Computed values

| Compound | Space group | Case | Functional | Result |
|---|---|---|---|---|
| Nb$_{3}$SBr$_{7}$ | No. 156 | point defect H$_{i}$ | r2SCAN+rVV10 with HSE06 band edges | donor level (+/0) above E$_{v}$ 0.66 eV; donor level (+/0) below E$_{c}$ 0.94 eV; acceptor level (0/-) above E$_{v}$ 1.33 eV; acceptor level (0/-) below E$_{c}$ 0.28 eV |
| chalcopyrite copper gallium diselenide | - | point defect N$_{Se}$, in the growth environment that most promotes this defect | r2SCAN with HSE06 band edges | E$_{f}$(q = 0, E$_{F}$ = E$_{VBM}$) 2.52 eV; E$_{f}$(q = -1, E$_{F}$ = E$_{VBM}$) 2.57 eV |